Simulation summary

* Cu3BS3 (No. 9): r²SCAN net magnetic moment μ 0.0 μB/atom
* MnHF (No. 31): r²SCAN maximum altermagnetic spin splitting 0.53 eV, mean altermagnetic band splitting 0.129 eV, energy of the lowest non-altermagnetic order relative to the lowest altermagnetic order 4.9 meV per magnetic atom